Computed values

1. rock-salt InTe, -2.4% biaxial strain in the (001) plane: DFT-PBEsol DOS within ~0.2 eV of E_F 0.408 states/eV per atom, mean magnitude of the group velocity on the Fermi surface 10.40 10⁵ m/s, strain-induced change in total energy 11.45 meV atom⁻¹, average in-plane normal stress (+ tensile, − compressive) -2.631 GPa